{"compound": "V₂PdAgS₄", "space_group": "P3̄m1", "method": "PET-MAD-S 1.6 (machine-learned potential)", "frequency of the lowest Γ-point optical mode (negative values denote imaginary frequencies) [cm⁻¹]": 34.93}
{"compound": "Ruddlesden-Popper Ba2SnO4", "space_group": "I4/mmm", "system": "+4.5% shear strain between [001] and [100]", "method": "optB88-vdW", "frequency of the lowest Γ-point optical mode (negative values denote imaginary frequencies) [cm⁻¹]": 88.85}